Formula & Symmetry & Case & Theory & Remark & Result \\
\hline
3C-CSi & - & Ge$_{C}$ defect & DD-RSH-CAM & - & zero-phonon transition energy for electron capture by the q = +1 defect 1.84 eV; E$_{rel}$ (e⁻ capture at q = +1) 0.37 eV; avg. phonon energy (e⁻ capture at q = +1) 84 meV; lower bound on the electron–phonon coupling strength (Huang–Rhys S) for electron capture at defect charge +1 4.4; configuration-coordinate crossing-point barrier for electron capture by the +1 charge state 1.46 eV; peak photon energy emitted if electron capture by the +1 charge state is radiative 1.47 eV \\
chlorine-on-oxygen substitutional defect in amorphous indium-gallium-zinc oxide (In:Ga:Zn molar ratio of 2:2:1) & - & O site originally coordinated by Zn (1.91 Å) and three In (2.14, 2.18, 2.25 Å), E$_{F}$ at the CBM, referenced to ½Cl$_{2}$ and ½O$_{2}$ & r²SCAN & a learned potential made the glass; not checked against measurements; one site in one model; in a larger cell the conduction band may take its electrons & formation energy at charge -1 3.64 eV \\
amorphous TiO$_{2}$ with 4.1 OH per 100 Å² of surface & - & reaction HfCl4 → HfCl4* (between the inhibitors) at a full inhibitor layer of trimethoxy(propyl)silane (bound by Si(nPr)(OMe)3 + H* → SiC5H13O2* + CH4O; 2.0 per nm²), 1.46 nm² periodic slab model & r²SCAN+rVV10 & not checked against measurements; one patch of a glass that a learned potential made & adsorbed-product state energy with respect to the isolated reactants -1.96 eV \\
gas-phase reaction Se(OtBu)2 → Se(OH)(OtBu) + Me2C=CH2 & - & - & transition-state theory on r²SCAN-D4//PBE0-D3(BJ) & not checked against measurements & base-10 logarithm of the high-pressure limiting rate constant (in s⁻¹) at 200 °C -6.0; base-10 logarithm of the high-pressure limiting rate constant (in s⁻¹) at 300 °C -2.5; base-10 logarithm of the high-pressure limiting rate constant (in s⁻¹) at 400 °C 0.1 \\
SiH3Cl adsorbed on Mo(321) & - & - & rev-vdW-DF2 & this method missed its lab check on binding energies; some starts fell apart, so it may be short-lived & free energy of adsorption with harmonic vibrational contributions at 200 °C and 10 Pa -1.11 eV; free energy of adsorption with harmonic vibrational contributions at 300 °C and 10 Pa -0.86 eV; free energy of adsorption with harmonic vibrational contributions at 400 °C and 10 Pa -0.61 eV \\
gas-phase reaction GeH3(CF3) → GeH3 + CF3 & - & - & a collision-limit estimate on PBE0-D3(BJ) & not checked against measurements & log10 of the upper limit to the high-pressure-limit rate constant (s⁻¹) at 200 °C -14.8; log10 of the upper limit to the high-pressure-limit rate constant (s⁻¹) at 300 °C -9.0; log10 of the upper limit to the high-pressure-limit rate constant (s⁻¹) at 400 °C -5.0 \\
clean copper (111) surface & - & reaction Hf(NMe2)4 → C8H23HfN4* + H* (by C-H scission; Hf(NMe2)4 = tetrakis(dimethylamido)hafnium) at a full inhibitor layer of 1,3-dimethylimidazol-2-ylidene (bound by IMe → C5H7N2* + ½ H2; 3.4 per nm²), 1.48 nm² periodic slab model & optB88-vdW//r²SCAN+rVV10 & not checked against measurements; a product has no bond to the surface, and might desorb; the inhibitors move aside, over an unknown barrier & adsorbed-product state energy with respect to the isolated reactants 0.36 eV \\
wurtzite GaN & No. 186 & Cd$_{Ga}$–V$_{N}$ pair, total magnetization (μB): 1 for q = +1, 0 for q = 0 & HSE06 + one-dimensional multiphonon theory & one charge is never the lowest (negative U); such values missed their lab check badly, and real capture can be far faster & direct multiphonon hole capture cross-section at room temperature, charge state 0 5.3e-16 cm²; direct multiphonon hole capture cross-section at 150 K, charge state 0 8.9e-16 cm²; direct multiphonon hole capture cross-section at 450 K, charge state 0 3.8e-16 cm²; nonradiative hole capture coefficient at room temperature, direct multiphonon emission, for a centre initially in charge state 0 5.3e-09 cm³/s; E$_{a}$(σ$_{p}$) near 300 K, q = 0 before capture -0.02 eV \\